Calculated properties

When an O vacancy near the interface of Al2O3 on As-terminated In0.5Ga0.5As(001) (1.0 Å into the amorphous Al2O3 from interface 1, the upper As-terminated (001) face of In0.5Ga0.5As against Al2O3, total charge +1, reaction: H in the O vacancy → the vacancy + H on a nearby anion) is calculated with HISS (remark: one path at one site in one model; not checked against measurements), the reaction energy (final less initial state) is 1.64 eV. We ran RPBE on an interfacial Ge dangling bond (O₂Ge back-bonds) at the Ge(001)/GeO2 interface, structural model 2 (1.1 Å into the amorphous GeO2 from interface 1, total charge 0, reaction: Ge• + HF → Ge-F + H) (remark: one path at one site in one model; an end point may not be fully relaxed; the path dips below its start; not checked against measurements) and found that its reaction energy (final less initial state) is 1.28 eV. When a •N≡Ga3 center near the interface of Al2O3 on GaN(0001) (1.1 Å into the GaN from interface 2, the N face, (000-1), of GaN against Al2O3, total charge +1, reaction: among the atoms of N-H + H on an anion, a step that breaks N-H, Al-O, Al-O, Al-O and O-H and forms N-H, Al-O, O-Al, Al-O and O-H) is calculated with HSE06 hybrid DFT (remark: one path at one site in one model; not checked against measurements), the reaction energy (final less initial state) is -0.25 eV. We ran RPBE on an O vacancy near the interface of amorphous SiO2 on amorphous InGaZnO4 (model 2) (1.8 Å into the amorphous SiO2 from interface 1, total charge 0, reaction: Si-Si + NH3 → Si-NH2 + H-Si) (remark: one path at one site in one model; may include a change elsewhere in the stack; not checked against measurements) and found that its reaction energy (final less initial state) is -1.20 eV. We ran HSE06 hybrid DFT on O vacancy close to the Si(001)/Si4O5N2 interface (4.7 Å into the amorphous Si4O5N2 from interface 1, total charge 0, reaction: among the atoms of Si-Si + H2, a step that breaks H-H and forms Si-H and Si-H) (remark: one path at one site in one model; may include a change elsewhere in the stack; not checked against measurements) and found that its reaction energy (final less initial state) is -2.75 eV. When a twofold-coordinated N with a dangling bond (bonded to two Si) near Si3N4/GaN interfaces on polar GaN faces (4.8 Å into the amorphous Si3N4 from interface 2, the N face, (000-1), of GaN against Si3N4, total charge 0, reaction: N-H + H′2 → N-H′ + HH′) is calculated with r2SCAN meta-GGA (remark: one path at one site in one model; not checked against measurements), the reaction energy (final less initial state) is 0.00 eV. When an N DB with three Ga back bonds near the SiO2/GaN interfaces on the polar faces (1.0 Å into the GaN from interface 2, the N face, (000-1), of GaN against SiO2, total charge 0, reaction: among the atoms of N-H + H′2, a step that breaks H-H and forms N-H and Si-H) is calculated with HISS (remark: one path at one site in one model; not checked against measurements), the reaction energy (final less initial state) is -0.04 eV. When a Si dangling bond (backed by two Si and one O) near the interface of HfO2 on Si(001) (0.4 Å into the Si from interface 1, the upper (001) face of Si against HfO2, total charge 0, reaction: Si• + H2O → Si-OH + H) is calculated with HSE06 hybrid DFT (remark: one path at one site in one model; the released atom ends up bonded, not free; an end point may not be fully relaxed; the path dips below its start; not checked against measurements), the reaction energy (final less initial state) is -0.29 eV. We ran r2SCAN meta-GGA on a trivalent silicon defect bonded to three oxygen atoms near the interface of SiO2 on the polar faces of 4H-SiC (4.6 Å into the amorphous SiO2 from interface 1, the Si face, (0001), of 4H-SiC against SiO2, total charge 0, reaction: Si• + HF → Si-F + H) (remark: one path at one site in one model; the released atom ends up bonded, not free; an end point may not be fully relaxed; the reactants have a lower arrangement; not checked against measurements) and found that its reaction energy (final less initial state) is -3.32 eV. When regular O site near the interface between amorphous In3GaZn2O8 and amorphous Al2O3 on top of it (6.8 Å into the amorphous In3GaZn2O8 from interface 1, total charge +1, reaction: O-H → H on another O, sought towards the channel's middle) is calculated with r2SCAN meta-GGA (remark: one path at one site in one model; the start is hardly a minimum; the products have a lower arrangement; not checked against measurements), the reaction energy (final less initial state) is -0.13 eV. When oxygen vacancy (V_O) close to the interface between amorphous Al2O3 and amorphous InGa3Zn2O8 (5.2 Å into the amorphous Al2O3 from interface 1, total charge +2, reaction: H in the O vacancy + H on a nearby anion → the vacancy + H2) is calculated with HSE06 hybrid DFT (remark: one path at one site in one model; the H2 is bound to the site; the reactants have a lower arrangement; the products have a lower arrangement; not checked against measurements), the reaction energy (final less initial state) is 1.05 eV. When an O vacancy near the interface of amorphous HfO2 on amorphous In2O3 (1.0 Å into the amorphous HfO2 from interface 1, total charge 0, reaction: the O vacancy + H2 → 2 H on its cations) is calculated with r2SCAN meta-GGA (remark: one path at one site in one model; an end point may not be fully relaxed; may include a change elsewhere in the stack; the path dips below its end; not checked against measurements), the reaction energy (final less initial state) is -1.12 eV. When a regular Zn-O bond near the interface of amorphous Al2O3 on amorphous InGaZn4O7 (0.2 Å into the amorphous Al2O3 from interface 1, total charge 0, reaction: among the atoms of Zn-O + HF, a step that breaks Zn-O, O-H, O-Al, Al-O, Al-O, Al-O, Al-O and F-H and forms Ga-O, O-Al, O-Al, O-Al, Al-O, Al-F, Al-O, Al-O, Al-O, Al-F, Al-O and O-H) is calculated with HISS (remark: one path at one site in one model; an end point may not be fully relaxed; may include a change elsewhere in the stack; the path dips below its start; the products have a lower arrangement; not checked against measurements), the reaction energy (final less initial state) is -0.77 eV. When a Si dangling bond back-bonded to three Si atoms near the SiO2/Si(001) interface (model 3) (0.8 Å into the Si from interface 2, total charge 0, reaction: Si• + H2 → Si-H + H) is calculated with r2SCAN+rVV10 (remark: one path at one site in one model; the end was held apart, and is no minimum; the same calculation in HSE06 missed its lab check), the reaction energy (final less initial state) is 1.07 eV. We ran r2SCAN meta-GGA on oxygen vacancy (V_O) close to the interface between amorphous HfO2 and amorphous InGaZn4O7 (0.8 Å into the amorphous HfO2 from interface 2, total charge +2, reaction: H in the O vacancy + H on a nearby anion → the vacancy + H2) (remark: one path at one site in one model; the reactants have a lower arrangement; the products have a lower arrangement; not checked against measurements) and found that its reaction energy (final less initial state) is 0.04 eV. We ran HISS on a Si dangling bond (backed by one Ge, one O and one Si) near the interface of HfO2/SiO2 on Si0.75Ge0.25(001) strained to Si (0.6 Å into the Si0.75Ge0.25 from interface 1, the upper (001) face of Si0.75Ge0.25 against SiO2, total charge 0, reaction: Si• + H2S → Si-SH + H) (remark: one path at one site in one model; the released atom ends up bonded, not free; an end point may not be fully relaxed; the path dips below its end; not checked against measurements) and found that its reaction energy (final less initial state) is 0.16 eV. We ran HSE06 hybrid DFT on oxygen vacancy (V_O) close to the interface between amorphous HfO2 and amorphous Al2O3 (0.9 Å into the amorphous HfO2 from interface 1, total charge 0, reaction: among the atoms of the O vacancy + H2, a step that breaks Hf-H, Hf-H and Al-H and forms Hf-H, Hf-H and Al-H) (remark: one path at one site in one model; not checked against measurements) and found that its reaction energy (final less initial state) is 0.00 eV. We ran r2SCAN meta-GGA on the •Si≡C3 defect near the Al2O3/4H-SiC(0001) interface (0.9 Å into the 4H-SiC from interface 1, the Si face, (0001), of 4H-SiC against Al2O3, total charge +1, reaction: Si-H + H on an anion → bare Si + H2) (remark: one path at one site in one model; the end was held apart, and is no minimum; the H2 is bound to the site; the same calculation in HSE06 missed its lab check) and found that its reaction energy (final less initial state) is 1.18 eV. We ran HISS on oxygen vacancy (V_O) close to the interface between amorphous Al2O3 and amorphous InGaZnO4 (2.5 Å into the amorphous InGaZnO4 from interface 2, total charge +1, reaction: H in the O vacancy → the vacancy + H on a nearby anion) (remark: one path at one site in one model; an end point may not be fully relaxed; may include a change elsewhere in the stack; the path dips below its start; the products have a lower arrangement; not checked against measurements) and found that its reaction energy (final less initial state) is 1.22 eV. We ran HSE06 hybrid DFT on a Si dangling bond back-bonded to two O atoms and one Si atom near the SiO2/Si0.75Ge0.25(110) interface (Si0.75Ge0.25 strained to Si) (1.4 Å into the amorphous SiO2 from interface 1, total charge 0, reaction: Si• + NH3 → Si-NH2 + H) (remark: one path at one site in one model; the released atom ends up bonded, not free; an end point may not be fully relaxed; the path dips below its end; not checked against measurements) and found that its reaction energy (final less initial state) is -0.47 eV. When a Si dangling bond (backed by three Si) near the interface of Al2O3 on Si(001) (0.9 Å into the Si from interface 1, the upper (001) face of Si against Al2O3, total charge 0, reaction: Si-H + H2O → Si-OH + H2) is calculated with HSE06 hybrid DFT (remark: one path at one site in one model; an end point may not be fully relaxed; the path dips below its end; not checked against measurements), the reaction energy (final less initial state) is -0.28 eV. We ran r2SCAN meta-GGA on a threefold-coordinated As atom (two Ga neighbors, one Al neighbor, one dangling bond) near the Al2O3/As-terminated GaAs(001) interface (1.0 Å into the GaAs from interface 2, the lower As-terminated (001) face of GaAs against Al2O3, total charge +1, reaction: As-H + H on an anion → bare As + H2) (remark: one path at one site in one model; the bonds that change differ from those named; an end point may not be fully relaxed; the path dips below its start; the reactants have a lower arrangement; not checked against measurements) and found that its reaction energy (final less initial state) is -1.72 eV. We ran r2SCAN meta-GGA on a regular Hf-O bond near the interface of amorphous HfO2 on amorphous In3GaZn2O8 (1.7 Å into the amorphous HfO2 from interface 1, total charge 0, reaction: among the atoms of Hf-O + H2, a step that breaks Zn-O and H-H and forms In-H, Zn-O and O-H) (remark: one path at one site in one model; not checked against measurements) and found that its reaction energy (final less initial state) is -0.11 eV. When an N DB with three Ga back bonds near the SiO2/Al0.25Ga0.75N interfaces on the polar faces (0.9 Å into the Al0.25Ga0.75N from interface 2, the N face, (000-1), of Al0.25Ga0.75N against SiO2, total charge 0, reaction: N• + H2 → N-H + H) is calculated with HSE06 hybrid DFT (remark: one path at one site in one model; not checked against measurements), the reaction energy (final less initial state) is -0.42 eV.